Simulation summary

HSE06 predicts that interstitial Ru in zinc-blende GaAs in F-43m (net spin 0 μB at charge +2 and 1 μB at charge +1) (remark: such barriers missed their lab check, and real ones can be far lower) has a Marcus barrier for electron capture in charge state +2 of 1.12 eV, an Eb,p (classical, CC diagram, q = +1 before capture) of 0.00 eV and a Marcus-theory energy barrier to hole capture, initial charge +1 of 0.00 eV.

r²SCAN on HSE06 geometries predicts that the complex formed by a P-for-N substitution and a Mn-for-Ga substitution in hexagonal GaN (charge +1, spin 3/2, about Cs symmetry, nucleus: Mn with 3 N at 1.88 to 1.89 Å and 1 P at 2.21 Å, part of the defect and with the most spin) (remark: not checked against measurements) has a manganese-55 quadrupolar coupling constant of -77.3 MHz.

harmonic transition-state theory on optB88-vdW//rev-vdW-DF2 predicts that the reaction Al(CH3CH(CH2)CH3)2(EtCp)* → Al(CH3CH(CH2)CH3)2* + (EtCp)* on Al-terminated NiAl(100) (remark: the same calculation in rev-vdW-DF2 missed its lab check on barriers; the path may not begin at the reactant's pose; further bonds break past the saddle) has a log10 of the backward rate constant in site⁻¹ s⁻¹ at 300 °C and unit coverages of -0.9 and a log10 of the reaction probability per incident gas molecule at 300 °C of 0.0.

PBEsol ΔSCF on r²SCAN+rVV10 geometries predicts that a C atom (in a molecule with no bond to the surface; bonded to 4 C; one of 2 alike) of intact adsorbed 2,2,6,6-tetramethyl-3,5-heptanedione (enol) on β-Si3N4(0001) termination carrying 6.0 NH2 + 6.0 NH per nm² (at a coverage of 0.67/nm²) (remark: its lab check passed, but had no case like this) has a C 1s BE (vs. E_vac of the adsorbate-free surface, one-point calibration to experiment) of 290.03 eV.

r²SCAN with half a core hole predicts that an O atom (neighbours Ga at 1.80 Å (which has 4 O), Ga at 1.94 Å (4 O), In at 2.11 Å (5 O)) in InGaZnO4 quenched into the amorphous state at 270 K ps⁻¹ (quench 6, defect-free, rearranged to lower energy, 1 eV broadening, energies calibrated to expt. ZnO peak) (remark: not checked against measurements; a learned potential made the glass) has an O K-edge XANES peak height (absolute cross section, peak 1 of 3) of 1.10 Mb, a σ_abs at O K-edge peak 2 of 3 of 1.04 Mb and a peak absorption cross section σ_peak at the oxygen K edge (3rd peak out of 3) of 0.51 Mb.

r²SCAN+rVV10 predicts that a surface Rh atom (bonded to 9 Rh, and to O of the adsorbate; 0.1 Å above the adsorbate-free surface's top heavy atom; one of 2 alike) beside reacted Cr(CO)6 (split into C4CrO4 (on Rh) and 2 × CO (on Rh)) on uncovered (111) face of rhodium (at a coverage of 1.01/nm²) (remark: other products may be lower) has a shortest Rh–Rh bond length of 2.61 angstrom, a length of the longest rhodium–rhodium bond of 2.75 angstrom and a r(Rh_surf–O_ads) of 2.26 angstrom.

LAK on r²SCAN geometries gives an O atom (bonded to 3 Ga; 2.53 Å from the defect) at interstitial H (charge +1; as a hydroxyl; nearest metals Ga at 2.5 Å, Ga at 2.5 Å, Ga at 2.8 Å, Ga at 2.8 Å and In at 3.0 Å) in In-Ga-Zn oxide (amorphous, 1:4:1 metal atomic ratio) (remark: such values missed their lab check; a learned potential made the glass) a nuclear quadrupole coupling constant C_Q of ¹⁷O of 5.22 MHz.

HISS predicts that a N-for-O substitution in monoclinic ZrO2 (O site surrounded by 3 Zr atoms averaging 2.09 Å away, m_tot(q = +3) = 0 μB, m_tot(q = +2) = 1 μB, q = +3 not in its ground-state configuration) (remark: one charge is never the lowest (negative U); a lower electronic state was found; such values missed their lab check) has a reorganization energy in charge state +3, from the optimized geometry of charge state +2 of 1.44 eV, a Huang–Rhys S of the final charge state +3 after a vertical transition at the geometry of charge state +2 of 33, an energy of the effective phonon mode at charge +3, 1D configuration coordinate for the +3/+2 transition of 39 meV, a reorganization energy in charge state +2, from the optimized geometry of charge state +3 of 1.60 eV, a Huang–Rhys S of the final charge state +2 after a vertical transition at the geometry of charge state +3 of 33 and an energy of the effective phonon mode at charge +2, 1D configuration coordinate for the +3/+2 transition of 44 meV.